| Crystal | Space group | System | Method | Remark | ¹³⁹La isotropic hyperfine coupling constant [MHz] | ¹³⁹La dipolar hyperfine term A_dip (A∥ = A_iso + 2A_dip) [MHz] |
|---|---|---|---|---|---|---|
| hexagonal La2O3 | - | (V_O–Y_La) defect complex, charge +1, spin 1/2, on the O site with 6 La at a mean 2.73 Å, about Cs symmetry, nucleus: La with 6 O at 2.30 to 2.70 Å, 4.11 Å from the atom with the most spin | r²SCAN on HSE06 geometries | the isotropic part lacks core polarization | 138 | 21.5 |
| HfZrO4 | Pc | (La_Hf–C_O) defect complex, polar orthorhombic phase, Hf and Zr in alternate (001) planes, charge 0, spin 1/2, on the O site with 2 Hf and 2 Zr at a mean 2.19 Å, about C1 symmetry, nucleus: La with 7 O at 2.29 to 2.79 Å and 1 C at 2.58 Å, part of the defect, 2.58 Å from the atom with the most spin | HSE06 | this charge is never the stable one; the isotropic part lacks core polarization | -17.9 | 7.24 |
| HfO2 | Pca21 | (H_i–La_Hf) defect complex, charge +1, spin 1/2, about C1 symmetry, nucleus: La with 8 O at 2.25 to 2.91 Å and 1 H at 2.87 Å, part of the defect, 2.3 Å from the atom with the most spin | r²SCAN on HSE06 geometries | a lower, rearranged state exists; the electron may be partly the host's own; the isotropic part lacks core polarization | 117 | 54.8 |